DFT results

Task: estimate the DFT-LDA result for a (010) film of TiAl2 (about 12 Å thick, with Si for the outermost Al).
Answer: DOS within ~0.2 eV of E_F 0.549 states/eV per atom

Q: What does r²SCAN+SOC give for Pb2CGe in R3m?
A: The DOS within ~0.2 eV of E_F is 0.236 states/eV per atom and the Fermi-surface average of v_F is 4.978 10⁵ m/s.

Task: estimate the DFT (PBEsol) result for orthorhombic Mo2Ta2W(010) in Fmmm, no. 69 (film thickness 9.1 Å).
Answer: DOS within ~0.2 eV of E_F 0.794 states/eV per atom

Q: What does DFT (PBE) give for tetragonal Al2CoCu(110) in P4/mmm, no. 123 (film thickness 10.2 Å)?
A: The DOS within ~0.2 eV of E_F is 0.445 states/eV per atom and the maximum spin magnetic moment on a single atom is 0.622 μB.

Q: What does WC give for fluorite-type PtSn2(111) in Fm-3m, no. 225 (film thickness 14.9 Å)?
A: The DOS within ~0.2 eV of E_F is 0.478 states/eV per atom.

Q: What does DFT (PBE) give for α-NbPd3(100) (film thickness 5.8 Å)?
A: The DOS within ~0.2 eV of E_F is 0.946 states/eV per atom.

Q: What does DFT (PBE) give for tetragonal Al5V2(100) in P4/mbm, no. 127 (film thickness 13.4 Å)?
A: The DOS within ~0.2 eV of E_F is 0.875 states/eV per atom.

Q: What does DFT (PBE) give for the (10-10) surface of TaMoN2 in P-3m1 (7.5 Å film)?
A: The DOS within ~0.2 eV of E_F is 0.467 states/eV per atom.

In the lab, MnPt3 (Pm-3m) shows an ordered moment of 3.6 μB (Cu3Au type, for Mn, 77 K, neutron diffraction and magnetization).
Q: What does DFT (PBE) give for Cu3Au-type MnPt3?
A: The DOS within ~0.2 eV of E_F is 0.783 states/eV per atom, the Fermi-surface average of v_F is 4.202 10⁵ m/s, the spin polarisation of the electronic states near the Fermi level is 26.64 % and the maximum spin magnetic moment on a single atom is 3.698 μB.

Q: What does DFT (PBE) give for the (110) surface of B2 MgAg in Pm-3m (9.3 Å film)?
A: The DOS within ~0.2 eV of E_F is 0.314 states/eV per atom.

Task: estimate the DFT (PBEsol) result for trigonal Al3Cu2 in P-3m1, no. 164.
Answer: DOS within ~0.2 eV of E_F 0.252 states/eV per atom

Q: What does DFT (PBE) give for umangite (Cu3Se2)?
A: The DOS within ~0.2 eV of E_F is 0.854 states/eV per atom.

Q: What does DFT (r2SCAN) give for CNb2S MAX phase(11-20) (film thickness 4.9 Å)?
A: The DOS within ~0.2 eV of E_F is 0.441 states/eV per atom.

Q: What does DFT (PBE) give for the (100) surface of BaNiS2 in P4/nmm (8.8 Å film)?
A: The DOS within ~0.2 eV of E_F is 0.746 states/eV per atom.

Q: What does PW91 give for a (001) film of AuSn4 (thickness ~10 Å, Bi replacing the outermost Sn atoms)?
A: The DOS within ~0.2 eV of E_F is 0.381 states/eV per atom.

Q: What does SCAN give for delta-NW in P-6m2, no. 187?
A: The DOS within ~0.2 eV of E_F is 0.513 states/eV per atom and the Fermi-surface average of v_F is 7.099 10⁵ m/s.